DFT results

Fe2Mn13(1 0 0) slab (P-1) by r2SCAN meta-GGA -> surface energy 1.9 J/m^2
Cu3GeSe4(1 1 0) slab (I-42m) by r2SCAN meta-GGA -> surface energy 0.5 J/m^2